MoS$_2$Te$_2$Ti, two-dimensional crystal
functional: r2SCAN+rVV10
computed VBM–CBM gap: 0.00 eV